Calculated properties

1. tetragonal Cu2GaBTe4 (No. 82), uniaxial strain ∥ [100]: -0.5%: r²SCAN lowest zone-centre optic mode frequency (negative when imaginary) 63.13 cm^-1
2. tetragonal Rb5CuO2Te (No. 123): HISS lowest zone-centre optic mode frequency (negative when imaginary) 46.26 cm^-1
3. hexagonal MoP, ε = +2.4% along [1-100], all other strain components zero: r²SCAN lowest zone-centre optic mode frequency (negative when imaginary) 379.1 cm^-1
4. 2H-WSe2, (0001) plane strained biaxially by +2.25%: PET-OMat-S+D3(BJ) (machine-learned potential) lowest zone-centre optic mode frequency (negative when imaginary) 21.41 cm^-1
5. rhombohedral ordered MgPbS1.5Se0.5 (No. 160): r²SCAN lowest zone-centre optic mode frequency (negative when imaginary) -30.03 cm^-1
6. tetragonal BaMg4Ge2Si (No. 123): GGA-PBEsol lowest zone-centre optic mode frequency (negative when imaginary) 73.92 cm^-1
7. H2InBr5 (P1): HSE06+D3(BJ) lowest zone-centre optic mode frequency (negative when imaginary) 34.68 cm^-1
8. Sc3CuNi2 (P4/mmm): GGA-PBEsol lowest zone-centre optic mode frequency (negative when imaginary) 93.70 cm^-1, basal-plane resistivity due to electron-phonon scattering at 300 K 12.25 μΩ-cm, e-ph resistivity at 300 K (I ∥ c) 17.55 μΩ-cm, EPC constant λ 0.336, mean free path le of conduction electrons at 300 K 6.357 nm
9. Fe6SnGe (P4/mmm), on the lattice of Fe6GaGe: r²SCAN lowest zone-centre optic mode frequency (negative when imaginary) 150.1 cm^-1
10. hexagonal LaAu2Zn3 (No. 191): SevenNet-l3i5 (machine-learned potential) lowest zone-centre optic mode frequency (negative when imaginary) 52.38 cm^-1
11. tetragonal ordered Mg0.2Zn0.8S0.2Te0.8 (No. 82): r²SCAN lowest zone-centre optic mode frequency (negative when imaginary) 64.77 cm^-1
12. monoclinic Pb2MgSnSe4 (No. 10), uniaxial strain ∥ [010]: +2.25%: CHGNet 0.3.0 (machine-learned potential) lowest zone-centre optic mode frequency (negative when imaginary) -29.14 cm^-1
13. tetragonal Ti4Al3 (No. 139): PET-OMat-S (machine-learned potential) lowest zone-centre optic mode frequency (negative when imaginary) 75.63 cm^-1
14. orthorhombic ordered Ga1.5Al0.5AsBi (No. 25): GGA-PBEsol (remark: metallic, and in good metals electrons carry most of the heat; the lattice part leaves out scattering by electrons, so may be too high) lowest zone-centre optic mode frequency (negative when imaginary) 32.98 cm^-1, lattice thermal conductivity at 300 K, averaged over x, y and z 9.918 W/m·K, isotropic average of the lattice thermal conductivity tensor at 300 K in the absence of isotopic disorder 9.982 W/m·K
15. AlB2-type ZrB2 (P6/mmm), +1.5% shear strain between [0001] and [1-100]: GGA-PBEsol lowest zone-centre optic mode frequency (negative when imaginary) 452.9 cm^-1, EPC constant λ 0.114, mean free path le of conduction electrons at 300 K 50.29 nm
16. tetragonal Ca2AlNbO6 (No. 87): HSE lowest zone-centre optic mode frequency (negative when imaginary) -103.0 cm^-1
17. rhombohedral Y2N (No. 166): MACE-MPA-0 (machine-learned potential) lowest zone-centre optic mode frequency (negative when imaginary) 114.4 cm^-1
18. YCuOS (P4/nmm), at 5 GPa: WC lowest zone-centre optic mode frequency (negative when imaginary) 79.21 cm^-1
19. cubic CaSiO3 perovskite, (110) plane strained biaxially by +3%: optPBE-vdW lowest zone-centre optic mode frequency (negative when imaginary) 161.9 cm^-1
20. cubic LiHfPtGa (No. 216): MACE-MPA-0 (machine-learned potential) lowest zone-centre optic mode frequency (negative when imaginary) 147.1 cm^-1
21. tetragonal Sc2HfN3 (No. 139): GGA-PBEsol lowest zone-centre optic mode frequency (negative when imaginary) 179.5 cm^-1
22. trigonal ordered Hf0.5Ti1.5Zn (No. 164): MACE-MPA-0 (machine-learned potential) lowest zone-centre optic mode frequency (negative when imaginary) 81.98 cm^-1
23. orthorhombic NbMo2C (No. 63): PET-MAD-S 1.6 (machine-learned potential) lowest zone-centre optic mode frequency (negative when imaginary) 125.9 cm^-1
24. trigonal NaAgPtBr6 (No. 149): GGA-PBEsol lowest zone-centre optic mode frequency (negative when imaginary) -28.22 cm^-1